According to r2SCAN, Bi7Ta3O18 (bismuth tantalum oxide) [P1] has a stiffness matrix element C11 of 179 GPa, a stiffness matrix element C12 of 68.3 GPa, a stiffness matrix element C13 of 41.0 GPa, a stiffness matrix element C22 of 260 GPa, a stiffness matrix element C23 of 45.6 GPa and a stiffness matrix element C33 of 128 GPa.
According to r2SCAN, the Ni-Rh-Zn compound NiRh3Zn2 [Cmmm] has a formation energy per atom of -0.26 eV/atom.
According to r2SCAN, the Ca-Mg-Au compound CaMgAu [I4/mmm] has a mean Ca Bader volume of 15.4 Å^3, a mean Mg Bader volume of 9.9 Å^3 and a mean Au Bader volume of 46.3 Å^3.
According to r2SCAN, the Sr-Au-In compound Sr3Au4In7 [C2/m] has a modulus of rigidity (G) of 24.1 GPa, a modulus of elasticity of 63.6 GPa, a Poisson's coefficient ν of 0.32, a volumetric mass density of 8.81 g/cm^3, a bulk modulus (K) of 59.6 GPa and an A_U of 0.61.
At the r2SCAN level, the V-Cr-Pt compound VCrPt6 [P-6m2] shows a magnetic moment of 0.15 μ_B/atom.
According to r2SCAN, BaEu2PdO5 (barium europium palladium oxide) [P4/mbm] has a local magnetic moment on Eu of 6.01 Bohr magnetons and a local magnetic moment on Pd of -0.06 Bohr magnetons.
According to r2SCAN, LaNiRhSnSb [P4/nmm] has a volume-normalized absorption cross section of a small nanosphere in water (400–700 nm) of 18 μm²/μm³ and a volume-normalized absorption cross section of a small nanosphere in water (700–1350 nm) of 5.9 μm²/μm³.
At the r2SCAN level, RbGeBr2Cl [P4/mmm] shows a r²SCAN energy gap without spin-orbit interaction of 0.42 eV.
According to r2SCAN, the Mg-Pd-Ga compound Mg3Pd2Ga [Fd-3m] has a mean Mg Bader volume of 7.5 Å^3, a mean Pd Bader volume of 32.7 Å^3 and a mean Ga Bader volume of 15.9 Å^3.
At the r2SCAN level, SrCu3Sb2 [C2/m] shows a per-atom electron population of the occupied Cu(3d) states of 9.8, an occupied Cu 3d band center relative to the Fermi level of -3.16 eV, a per-atom electron population of the occupied Sb(5s) states of 1.7, an occupied Sb 5s band center relative to the Fermi level of -9.81 eV, a per-atom electron population of the occupied Sb(5p) states of 4.3 and an occupied Sb 5p band center relative to the Fermi level of -3.20 eV.
At the r2SCAN shifted to the HSE06 gap+SOC level, AgBi3Se5 (silver bismuth selenide) [C2/m] shows a long-wavelength limit of the optical refractive index n_∞ of 4.74, an electronic dielectric constant of 22.4, a real refractive index (589 nm) of 4.93, a Δn(λ → ∞) of 0.450, a birefringence (λ = 589 nm) of 0.681 and an E_onset (direct absorption, α = 1/μm) of 0.47 eV.
At the r2SCAN level, Pd8As2S [C2/m] shows a formation energy per atom of -0.29 eV/atom.